DFT results

Compound	Space group	Functional	L*	Colour parameter a*	CIELAB yellow-blue coordinate b*	C*
AgAu4Zn8	Pmm2	DFT (r2SCAN)	87	0.00	3	3
Zn$_{5}$Pt$_{2}$Sr$_{5}$	C2/m, No. 12	DFT (r2SCAN)	80	1	12	12
Cu$_{3}$MgSr$_{2}$As$_{4}$	P-4m2, No. 115	DFT (r2SCAN)	64	-4	-5	7
AlZn$_{4}$Zr$_{5}$	P4/mmm, No. 123	DFT (r2SCAN)	80	-2	2	3
Zr$_{8}$Sc	I4/mmm, No. 139	DFT (r2SCAN)	78	3	2	4
NbRhPt2	P4/mmm	DFT (r2SCAN)	82	2	-1	2
TiAl3-type Pd3In	I4/mmm	DFT (r2SCAN)	83	-1	5	5
GaIn$_{2}$Co$_{2}$	Immm, No. 71	DFT (r2SCAN)	76	0.00	3	3
Cu3ScTe4	P-43m	r2SCAN+rVV10	52	-6	-20	21
Sr3Ni3Zn	Cmcm	DFT (r2SCAN)	76	2	0.00	2
Y$_{4}$TeS$_{2}$	R-3m, No. 166	r2SCAN+rVV10	73	-1	20	20
La2Ag3Al5	Ibam	DFT (r2SCAN)	77	-1	0.00	1